Computed values

Within r2SCAN, an O atom (bonded to 1 In and 3 Zn at 1.96 to 2.18 Å) in a-InGaZnO4 model prepared by cooling at 3 K/ps (defect-free, quenched sample 2) (remark: such values missed their lab check; a learned potential made the glass) is found to have a ¹⁷O quadrupolar coupling constant C_Q of -2.50 MHz and an EFG asymmetry parameter η of 0.85.
Within r2SCAN on r2SCAN+rVV10 geometries, a C atom (bonded to H, 2 C and Y; one of 12 alike) of intact adsorbed Y(MeCp)3 on α-cristobalite SiO2(101) with 4.9 single silanols per nm² (coverage 0.61 per nm²) is found to have a net Bader charge of the carbon atom in the ground state of -0.16 e, an atoms-in-molecules (AIM) charge on C with the core vacancy present and its charge counted of -1.26 e, a number of electrons gained by the adsorbate on core-hole formation from Bader analysis, which overestimates the charge transfer of 0.06 and a range of initial-state C 1s core-level shifts among like atoms (max − min) of 0.22 eV.